Computed values

Task: estimate the r2SCAN+rVV10 result for CoPt4Ni4 (space group I4/mmm) (remark: doubtful: it includes the strain energy of another functional's geometry).
Answer: E_form -0.06 eV/atom

Q: What does GAM give for O substituting for N (site 1 of 4) in GaAl4BN6 (space group P3) (1 in 18)?
A: The energy of substitution is -0.63 eV.

Task: estimate the r2SCAN+SOC result for V12AuGa3 (space group Pmmm).
Answer: electronic density of states near the Fermi level (within about 0.4 eV) 1.289 states/eV per atom

Task: estimate the optPBE-vdW result for a Ta_Sr center in Sr2Pd3 (space group C2/c) (1 in 12) (remark: doubtful: it includes the strain energy of another functional's geometry).
Answer: energy of substitution 3.12 eV

Q: What does HSE06 give for a V_F^0 center in LiSrCuF6 (space group P312) (27-atom cell, from the pure elements)?
A: The ΔE_f is 1.59 eV.

Q: What does r²SCAN give for CoAuIn (space group Imma)?
A: The atomic volume is 19.0 A^3/atom.

Q: What does HSE06 give for Hf4C3(11-20) (space group R-3m) (6.5 Å film)?
A: The electronic density of states near the Fermi level (within about 0.2 eV) is 0.312 states/eV per atom.

Q: What does HISS give for the (11-20) surface of Hf3C2 (space group R-3m) (4.9 Å film) (remark: doubtful: it includes the strain energy of another functional's geometry)?
A: The surface formation energy is 3.20 J m-2.

Task: estimate the HISS result for a C_N center (site 2 of 7) in Cr2Ti3Hf2N7 (space group R3m) (14.3% C).
Answer: total spin moment per cell 5.687 μB and maximum atom-resolved spin moment 2.517 μB

Q: What does HSE06 give for a V_Hf^0 center (next to 2 S and 4 Se) in a sheet of Hf2TaSSe5 (27-atom cell) (remark: doubtful)?
A: The work function φ is 6.14 eV.

Q: What does r2SCAN+rVV10 give for a Mo_i^0 center in WMoSe4 (space group P-6m2) (24-atom cell, from the pure elements)?
A: The ΔE_f is 4.04 eV.

Q: What does PBEsol give for a Re_Ti center (next to 9 Pd and 5 Ti) in Ti3Pd5 (space group P4/mmm) (1 in 12)?
A: The electronic density of states near the Fermi level (within about 0.4 eV) is 0.771 states/eV per atom, the spin polarization ratio near the Fermi energy is -0.51 %, the total spin moment per cell is 1.225 μB and the maximum atom-resolved spin moment is 0.514 μB.

Q: What does PBEsol give for K2HOBr(010) (space group P21/m) (6.3 Å film)?
A: The conduction band minimum below the vacuum level is 1.46 eV.

Task: estimate the LDA result for a Si_P center (site 2 of 2) in Zn2Sn2P3As (space group C2) (16.7% Si).
Answer: calculated energy gap between occupied and unoccupied states 0.000 eV

Task: estimate the AM05 result for a Ge_N center (site 5 of 6) in barium azide (space group P21/m) (1 in 48).
Answer: total spin moment per cell 1 μB and maximum atom-resolved spin moment 0.738 μB

Q: What does PBEsol give for HfZr5C4(100) (space group C2/m) (20.8 Å film)?
A: The surface formation energy is 1.57 J m-2.

Q: What does HSE06 give for Cd4HgSeTe4(010) (space group Cm) (9.1 Å film)?
A: The calculated smallest valence-to-conduction band gap at the same k-point is 1.965 eV.

Q: What does SG4 give for a neutral Te-on-Cu antisite (11-fold site) in Cu2Te (space group C2/m) (24-atom cell, Cu-rich) (remark: doubtful: it includes the strain energy of another functional's geometry)?
A: The ΔE_f is 1.84 eV.

Task: estimate the SevenNet-l3i5 (machine-learned potential) result for Pt8Ag (space group P-31m).
Answer: wavenumber of the lowest-lying optical phonon at the Brillouin zone centre (negative if imaginary) 68.32 cm-1

Task: estimate the HSE06 result for Au substituting for Hg in BaHg2 (space group Imma) (1 in 16).
Answer: energy of substitution -0.26 eV

Q: What does rVV10 give for Ga2TeSe (space group C2/m)?
A: The wavenumber of the lowest-lying optical phonon at the Brillouin zone centre (negative if imaginary) is 16.05 cm-1.

Task: estimate the PBEsol result for the (010) surface of KSnH (space group P21/m) (13.7 Å film).
Answer: calculated bandgap 0.33 eV

Task: estimate the rMS-RPBEl result for a neutral Ga-on-Mg antisite in Mg3Y3PdGa2 (space group P31m) (27-atom cell).
Answer: electronic density of states near the Fermi level (within about 0.4 eV) 0.620 states/eV per atom

Q: What does HSE06 give for LaYPS (space group R3m)?
A: The electronic density of states near the Fermi level (within about 0.4 eV) is 0.271 states/eV per atom.

Q: What does r²SCAN give for an As_Mn center in AlB2-type manganese diboride (1 in 8) (remark: not the ground state)?
A: The electronic density of states near the Fermi level (within about 0.4 eV) is 0.348 states/eV per atom, the spin polarization ratio near the Fermi energy is 44.37 %, the total spin moment per cell is 23 μB and the maximum atom-resolved spin moment is 3.532 μB.

Task: estimate the r²SCAN result for a F_O center (site 14 of 15) in Ti8O15 (space group P-1) (1 in 30).
Answer: lattice constant a 5.545 angstrom, b-axis lattice constant 7.125 angstrom, length of lattice vector c 13.41 angstrom, mean dopant-site bond length (CN = 3) 2.141 angstrom and relative change in volume per atom 0.625 %

Q: What does r²SCAN give for an As_P center in gallium phosphide (space group P42/mnm) (1 in 16)?
A: The lattice constant a is 6.671 angstrom, the length of lattice vector c is 3.866 angstrom, the mean dopant-site bond length (CN = 4) is 2.434 angstrom and the relative change in volume per atom is 0.826 %.

Q: What does r²SCAN give for Be4Si4SbNAs6 (space group P1) (remark: doubtful: the gap is so narrow that the bands may be inverted)?
A: The harmonic mean of the directional hole effective masses is 0.244 mₑ.

Task: estimate the HSE06 result for a (110) film of TiTaMoIr (about 9 Å thick, with Rh for the outermost Ir).
Answer: electronic density of states near the Fermi level (within about 0.2 eV) 0.480 states/eV per atom

Task: estimate the r2SCAN+rVV10 result for FeCo5Ni2(100) (space group I4/mmm) (8.7 Å film).
Answer: electronic density of states near the Fermi level (within about 0.2 eV) 0.899 states/eV per atom, spin polarization ratio near the Fermi energy -65.78 % and maximum atom-resolved spin moment 3.166 μB

Q: What does r²SCAN give for DyAu2In (space group Fm-3m)?
A: The electronic density of states near the Fermi level (within about 0.2 eV) is 2.115 states/eV per atom, the mean Fermi speed is 1.946 10⁵ m/s, the spin polarization ratio near the Fermi energy is -80.43 % and the maximum atom-resolved spin moment is 4.679 μB.

Task: estimate the PET-MAD-S 1.6+D3(BJ) (machine-learned potential) result for K3InF4 (space group R3m).
Answer: elastic stiffness c44 10.55 GPa, largest normal-mode wavenumber at the simulation cell's Brillouin-zone center 268.2 cm-1, Hill-averaged Poisson ratio 0.426, speed of sound (longitudinal, polycrystalline) 3.321 km s⁻¹, transverse wave speed c_T in a polycrystalline solid 1.192 km s⁻¹ and Debye temperature (elastic) 150.2 K